Computed values

We ran r2SCAN ΔSCF on r2SCAN+rVV10 geometries on a B atom (in BCl2; bonded to 2 Cl, and to 3 Ta of the surface) of the adsorbed product of the step BCl3 → BCl2* + Cl* on clean Ta(110) (0.81 nm⁻² coverage) (remark: its lab check passed, but had no case like this; the product may have lower forms) and found that its BE(B 1s) relative to the Fermi edge with single-line experimental calibration is 189.51 eV.
When a B atom (in BF2; bonded to 2 F, and to N of the surface) of reacted BF3 (split into BF2 (on N and Si) and F (on Si)) on clean β-Si3N4(0001) surface (0.67 nm⁻² coverage) is calculated with HSE06 ΔSCF on r2SCAN+rVV10 geometries (remark: its lab check passed, but had no case like this; the surface is metastable, as it has a lower form; other products may be lower; less sure, as electrons probably drifted into a level that the hole pulls down), the B 1s binding energy (referenced to the vacuum level of the adsorbate-free surface, calibrated to one measured line) is 200.18 eV.
We ran RPBE ΔSCF on r2SCAN+rVV10 geometries on a B atom (in BCl2; bonded to 2 Cl, and to N and Ti of the surface) of the adsorbed product of the step BCl3 → BCl2* + Cl* on pristine TiN (100) facet (0.86 nm⁻² coverage) (remark: its lab check passed, but had no case like this; the product may have lower forms) and found that its BE(B 1s) relative to the Fermi edge with single-line experimental calibration is 190.71 eV.
We ran r2SCAN ΔSCF on r2SCAN+rVV10 geometries on a B atom (in B2H5; bonded to 4 H and B) of the adsorbed product of the step B2H6 → H* + B2H5* (B2H6 dissociates at its B-H bond) on clean Co(0001) (1.19 nm⁻² coverage) (remark: its lab check passed, but had no case like this; the product may have lower forms) and found that its BE(B 1s) relative to the Fermi edge with single-line experimental calibration is 188.61 eV.